Q: What does HSE give for Cr_Hf in Hf1 O4 Zr1 (Pc) (spin-polarized, total moment 1 μB at charge state +1 and 2 μB at charge state 0) (remark: such values missed their lab check)?
A: The photoluminescence linewidth at 0 K for recombination of a conduction-band electron with the defect in charge state +1 is 0.55 eV.

Task: estimate the HISS result for the (V_N + Mn_Ga) complex in Ga1 N1 (spin-polarized, total moment 4 μB at charge state +3 and 3 μB at charge state +2) (remark: a lower electronic state was found; such values missed their lab check).
Answer: photoluminescence linewidth at 0 K for recombination of a conduction-band electron with the defect in charge state +3 0.37 eV

Task: estimate the HSE result for the (V_O + La_Al) complex in corundum (Al2O3) (spin-polarized, total moment 1 μB at charge state -1 and 0 μB at charge state -2) (remark: the spin is unsure; such values missed their lab check).
Answer: emission FWHM at 0 K for hole capture in charge state -2 0.66 eV

Task: estimate the r²SCAN result for the (H_i + W_Hf) complex in monoclinic HfO2 (spin-polarized, total moment 0 μB at charge state +3 and 1 μB at charge state +2) (remark: the pair isn't bound at some charges; the host also self-traps holes; such values missed their lab check).
Answer: emission FWHM at 0 K for hole capture in charge state +2 0.51 eV

Task: estimate the DD-r2SCAN result for Hg_Mg in Mg1 O1 (spin-polarized, total moment 1 μB at charge state -1 and 0 μB at charge state -2) (remark: such values missed their lab check).
Answer: emission FWHM at 0 K for hole capture in charge state -2 0.71 eV

Task: estimate the HISS result for the (V_Ga + Ca_Ga) complex in β-Ga2O3 (C2/m) (first Ga site 4-coordinate by O, mean 1.84 Å, second Ga site 6-coordinate by O, mean 2.00 Å, spin-only moments 2 μB (charge 0) and 1 μB (charge -1)) (remark: the same atoms are lower as another defect; such values missed their lab check).
Answer: photoluminescence linewidth at 0 K for recombination of a conduction-band electron with the defect in charge state 0 0.60 eV

Task: estimate the HISS result for Fe_B in c-BN (net magnetization 0 μB (q = +1), 1 μB (q = 0), metastable geometry for q = 0) (remark: a lower electronic state was found; such values missed their lab check).
Answer: photoluminescence linewidth at 0 K for recombination of a conduction-band electron with the defect in charge state +1 0.56 eV and emission FWHM at 0 K for hole capture in charge state 0 0.57 eV

Q: What does HSE give for Ta_Ga in CuAu-I ordered InGaAs2 (spin-polarized, total moment 0 μB at charge state +2 and 1 μB at charge state +1) (remark: such values missed their lab check)?
A: The photoluminescence linewidth at 0 K for recombination of a conduction-band electron with the defect in charge state +2 is 0.12 eV.